DFT results

[rev-vdW-DF2] reaction Ni(CO)* → Ni* + CO* on Al/Ni-terminated NiAl(110) precovered with 4.3 Al(CH3) per nm², slab area 0.94 × 10⁻¹⁴ cm² per cell (remark: the barrier may be too high, as the path starts above the reactants' lowest state): nickel-oxygen distance in the activated complex (bond being broken) = 2.30 Å, magnitude of the TS imaginary frequency with the slab atoms held fixed = 46 cm⁻¹, net atomic Bader charges summed over the adsorbate in the transition state = -1.60 e, ZPE correction to the forward barrier = -0.04 eV